According to PBEsol, MnInSn in Pmmm has a calculated band gap of 0.00 eV.

At the PBEsol+D3(BJ) level, alpha-Sn in Fd-3m (+4.5% biaxial strain in the (001) plane) shows a density of states within about 0.2 eV of the Fermi level of 0.099 states/eV per atom, an energy relative to the unstrained cell of 23.85 meV/atom and a mean in-plane stress, positive in tension of 2.386 GPa.

According to PBEsol, ordered Mg₀.₅Hg₀.₅Te in I4̄2d (pressure: 1 GPa) has a lowest optical phonon at the zone centre (negative if imaginary) of 22.55 cm⁻¹.

At the HLE17 level, TaSi4C3Ge2 in Cm shows a density of states within about 0.2 eV of the Fermi level of 0.362 states/eV per atom.

At the r2SCAN level, KAg₂SbSe₄ in I4̄2m (-1% (100) biaxial strain) shows a lowest optical phonon at the zone centre (negative if imaginary) of 27.83 cm⁻¹.

At the r2SCAN level, ordered AlP₀.₈As₀.₂ in Imm2 (remark: without LO-TO splitting) shows a highest zone-center phonon of 453 cm-1.

According to rVV10, VMoSe3Te in P3m1 (on the lattice of TaMoSe3Te) (remark: without LO-TO splitting) has a highest zone-center phonon of 304 cm-1.

At the r2SCAN+rVV10 level, VRhGa in I4mm shows a volume of 13.4 Å³/atom.

At the r2SCAN level, CdAsP in I2₁2₁2₁ shows a highest zone-centre vibration of the computed cell of 364.2 cm⁻¹ and an energy of mixing from CdAs2 and CdP2 in the I4122 structure of 22.39 meV/atom.

At the MACE-MPA-0 (machine-learned potential) level, ScZnNiIn in F4̄3m shows a shear modulus (Hill average) of 42.22 GPa, a Young's modulus (Hill average) of 110.6 GPa, an elastic constant C11 of 124.3 GPa, an elastic constant C12 of 82.72 GPa, an elastic constant C44 of 67.62 GPa and a Poisson's ratio (Hill average) of 0.309.

At the SevenNet-l3i5 (machine-learned potential) level, Zr₂Se in P3̄m1 (remark: without LO-TO splitting) shows a highest zone-center phonon of 208 cm-1.

According to PBEsol, TiZr₅ in C2/m has an elastic Debye temperature of 216.5 K.